Calculated properties

1. amorphous SiO2 with 4.1 OH per nm², carrying the product of O-H* + Ru(tmm)(CO)3 → O-Ru(CO)3(tmm·H)*, H2 adsorbed, 1.45 nm² cell: transition-state theory on ωB97M-V//r²SCAN+rVV10 (remark: not checked against measurements; one patch of a glass that a learned potential made; the slab has a lower form) log10 of the rate constant of molecular desorption in s⁻¹ (450 °C) 13.2